Calculated properties

Crystal	System	Method	d_min(H_molecule–H_inhibitor) [angstrom]	h(Ru) of the precursor above the uppermost heavy atom of the unperturbed layer [angstrom]	Adsorbate net charge from Bader analysis [e]
bare Cu(100) surface	tricarbonyl(trimethylenemethane)ruthenium adsorbed on a full inhibitor layer of (dimethylamino)trimethylsilane (bound by SiMe3(NMe2) → SiC5H14N* + ½ H2; 2.0 per nm²), 1.01 nm² cell	r2SCAN+rVV10	2.14	1.4	-0.04